At the HSE06 hybrid DFT level, CdRhPdZn in F-43m shows a lowest zone-center optical phonon frequency (negative if imaginary) of 150.1 cm-1.

According to HSE06+BSE, Sn3PbCl4I4 in P1 has a 589 nm refractive index with excitonic contributions included of 2.766.